Simulation summary

r²SCAN+rVV10 predicts that polar o-HfO2 with 6.25% of the cations replaced by Ca and 3.12% of the O sites left vacant as compensation (ε = 0% (biaxial), (111) film, Hf30Ca2O62 SQS supercell, uniform P reversal, oxygen moving across the cation planes via a Pbcm structure) has a mean travel of the anions relative to the cations of 0.697 Å and an effective charge of an anion over its travel of -2.00 e.